Computed values

[r2SCAN+U] BaNiF₆ [No. 166], (011̄2) face, F termination above 2 F: surface energy = 0.58 J m-2
[DFT-r2SCAN] SrNi2Al9 [P6/mmm], (10-10) surface, ending in half a plane of SrAl over 2 Al: surface energy = 1.08 J m-2